WC predicts that monoclinic AuAgK2Rb2P2 in Pm, No. 6 has a calculated lowest direct bandgap of 1.020 eV.

DFT (PBEsol) gives cubic PbPdTi in F-43m, No. 216 a calculated lowest direct bandgap of 1.118 eV.

hybrid DFT (HSE06) predicts that rhombohedral Zn6HgTe7 in R3m, No. 160 has a calculated lowest direct bandgap of 1.384 eV.

B3LYP predicts that monoclinic Cu2SiSe3 in Cc, No. 9 has a calculated lowest direct bandgap of 1.721 eV.

DFT (LDA) predicts that Li2HgSiS2Se2 in Fmm2 has a calculated lowest direct bandgap of 1.539 eV.

HISS gives monoclinic Bi2PbO4 in C2/m, No. 12 a calculated lowest direct bandgap of 2.654 eV and a harmonic average of the effective mass of holes over crystal directions of 0.716 m_0.

HSE06+D3 gives triclinic C6H6N4O2 in P-1, No. 2 (under biaxial strain of +3% in the (001) plane) a calculated lowest direct bandgap of 4.070 eV, an energy relative to the unstrained structure of 1.078 meV/atom and a mean biaxial stress (tension positive) of 0.755 GPa.

DD-r²SCANH predicts that C18H4Cl4N4S4 in P-1 (at 1.5 GPa) (remark: doubtful: the k-mesh, or the interpolation on it, may be too coarse) has a calculated lowest direct bandgap of 2.279 eV.

HSE06+D3 gives monoclinic ordered BCl0.5Br2.5 in Pm, No. 6 a calculated lowest direct bandgap of 5.359 eV.

hybrid DFT (HSE06) gives tetragonal Ga2BP2As in I-4m2, No. 119 (at the lattice parameters of Al2BP2As) a calculated lowest direct bandgap of 1.257 eV.

GW (G₀W₀@r²SCAN) predicts that B8P6SbAs in Amm2 (-2.4% uniaxial strain along [001]) has a calculated lowest direct bandgap of 1.570 eV.

AM05 gives tetragonal ordered HfSn0.5Ge0.5O4 in I-4m2, No. 119 (shear strain of +2.25% between the [110] and [001] directions) a calculated lowest direct bandgap of 3.218 eV.

PBE0@PBE predicts that cubic cesium auride (CsAu) in Pm-3m, No. 221 (at a pressure of 8 GPa) has a calculated lowest direct bandgap of 1.111 eV.

hybrid DFT (HSE06) predicts that rhombohedral SnMg4Se5 in R-3m, No. 166 (shear strain of +3.38% between the [0001] and [11-20] directions) has a calculated lowest direct bandgap of 1.989 eV and a harmonic average of the effective mass of holes over crystal directions of 0.580 m_0.

hybrid DFT (HSE06) predicts that monoclinic ordered BeHg0.5Zn0.5Te0.5Se1.5 in Cm, No. 8 (under biaxial strain of +1.6% in the (001) plane) has a calculated lowest direct bandgap of 1.384 eV.

r²SCAN+D4 predicts that orthorhombic Bi2TeO6 in Cmce, No. 64 has a calculated lowest direct bandgap of 2.020 eV.